Simulation summary

HISS+SOC run on Cd2MgTe3 (C2), sheared by +1.5% between the [100] and [010] axes finished: calculated VBM–CBM gap = 1.70 eV
DFT-r2SCAN run on NbTaZr2Ge2 (Immm), biaxial ε∥ = +1.2%, (001) plane finished: average volume per atom = 19.0 Å³/atom
DFT-PBEsol run on VTiMnO4 (Cm) (remark: not the ground state) finished: ΔHf = -2.22 eV per atom
DFT-r2SCAN run on W5Te8 (C2/m), +1.5% [001] uniaxial strain finished: cell parameter a = 12.59 Å, unit-cell parameter b = 7.745 Å, c = 9.047 Å, ρ = 10.19 g/cm^3, mean NN distance = 2.691 Å, shortest W–neighbor distance in the first coordination shell = 2.651 Å
PBE0 run on ZnCu2SiTe4 (Ama2) finished: calculated VBM–CBM gap = 1.73 eV [measured: ZnCu2SiTe4 (stannite, I-42m): band gap = 1.47 eV (300 K, direct)]
PBEsol+SOC run on FeCuBr2I2 (C2) finished: net magnetic moment μ = 0.00 μ_B/atom
HISS run on Pd2SbTe3 (P-3m1) finished: average volume per atom = 24.1 Å³/atom
PET-OMat-S (machine-learned potential) run on HfPbAg2O4 (P-6m2) (remark: without LO-TO splitting) finished: highest optical phonon frequency at Γ = 640 cm⁻¹
DFT-r2SCAN run on BiMn2Na3O6 (C2), biaxial ε∥ = +0.75%, (001) plane (remark: doubtful) finished: harmonic mean of the directional hole effective masses = 1.938 m_e
LAK run on W3MoTe8 (Imm2), biaxial ε∥ = -2%, (010) plane (remark: doubtful) finished: harmonic mean of the directional hole effective masses = 0.520 m_e
r²SCAN+rVV10 run on AlCu2Pt2 (R-3m) finished: average volume per atom = 13.6 Å³/atom
DFT-r2SCAN run on Sn3TiSe8, free-standing 2D crystal, uniaxial ΔL/L0 = +1.5% along the in-plane direction orthogonal to a shortest lattice vector finished: strain energy Es = 1.787 meV per atom, σ2D (uniaxial, tensile positive) = 0.867 N/m
DFT-HSE06 run on Ba4Sn3Ge9 (Cm), -1.6% uniaxial strain along [001] finished: calculated VBM–CBM gap = 0.00 eV
DFT-r2SCAN run on Zn3MnTe2Se2 (Cmm2) (remark: not the ground state) finished: ΔHf = -0.63 eV per atom
PET-OMat-S (machine-learned potential) run on NiFe2B3 (R32), in the unit cell of Fe2RuB3 finished: modulus of rigidity (Hill average) = 55.17 GPa, Young's modulus (Voigt–Reuss–Hill average) = 149.8 GPa, elastic tensor component C11 = 233.2 GPa, elastic tensor component C12 = 115.0 GPa, elastic tensor component C13 = 187.4 GPa, elastic tensor component C33 = 224.1 GPa
HSE06+D3 run on AgCaTeCl (R-3m) finished: average volume per atom = 26.3 Å³/atom
DFT-PBEsol run on MnB2GeO6 (R-3), AFM, alternating (10-11) planes finished: average volume per atom = 9.1 Å³/atom
TASK run on C8H12 (C2/c) finished: electron effective mass = 1.41 m_e
SCAN run on TaP (tantalum phosphide) (I41md), biaxial ε∥ = +1.5%, (100) plane finished: optical reflectivity at a wavelength of 589 nm = 47.20 %, n(589 nm) = 4.140, k at 589 nm = 2.223, n(193 nm) = 2.544, k at 193 nm = 2.658
DFT-r2SCAN run on Mo3RuIrPt (Amm2), +1.2% uniaxial strain along [001] finished: average volume per atom = 14.9 Å³/atom
PBE0 run on dimorphite (As4S3) (Pnma), at 1.5 GPa finished: calculated minimum vertical band gap = 3.252 eV
DFT (LDA) run on ZrReSe4 (Cmmm) finished: near-Fermi-level density of states (DOS, window half-width ≈ 0.2 eV) = 0.859 states/eV per atom, degree of spin polarisation around EF = -19.16 %, largest local magnetic moment (spin contribution) = 0.675 μ_B
DFT-HSE06 run on TlInF6 (R-3), in the unit cell of BiTlF6 (remark: doubtful) finished: harmonic mean of the directional hole effective masses = 1.416 m_e
DFT-PBEsol run on CoFePd2 (Imm2), in the unit cell of Mn2FeCo finished: net magnetic moment μ = 1.20 μ_B/atom
MS2 run on Al2CaTe4 (I422) finished: calculated minimum vertical band gap = 1.823 eV
DFT (LDA) run on SnAl2ZnN4 (Pm), biaxial ε∥ = +2%, (001) plane finished: strain energy Es = 10.12 meV per atom, average in-plane normal stress (+ tensile, − compressive) = 6.806 GPa
mBEEF run on pyrite-type lead dioxide, biaxial ε∥ = -0.5%, (001) plane finished: strain energy Es = 0.523 meV per atom, average in-plane normal stress (+ tensile, − compressive) = -0.964 GPa
DFT-HSE06 run on Ni5PtFeMn (Amm2), +1% [100] uniaxial strain finished: calculated VBM–CBM gap = 0.00 eV
PET-OMat-S (machine-learned potential) run on Ga5N2Sb3 (R3m) finished: elastic tensor component C11 = 26.09 GPa, elastic tensor component C12 = 66.60 GPa, elastic tensor component C13 = 47.68 GPa, elastic tensor component C33 = 111.6 GPa, elastic tensor component C44 = 22.40 GPa
DFT-PBEsol run on antifluorite magnesium germanide, -1% [001] uniaxial strain (remark: doubtful: the smearing may have much effect on the result) finished: optical reflectivity at a wavelength of 589 nm = 52.12 %, n(589 nm) = 5.816, k at 589 nm = 1.460 [measured: unstrained Mg2Ge (Fm-3m): refractive index = 3.9 (at 550 nm, approximate value)]
PBEsol+DMFT run on CuCoRu6 (Pm-3) finished: maximum long-time d-shell magnetic moment in the paramagnetic phase = 0.709 μ_B, maximum short-time (τ = 0) d-shell moment = 1.645 μ_B, quasiparticle mass enhancement = 1.552
DFT-PBEsol run on TiPb2O4 (I4/mmm), at 12 gigapascals finished: average volume per atom = 12.9 Å³/atom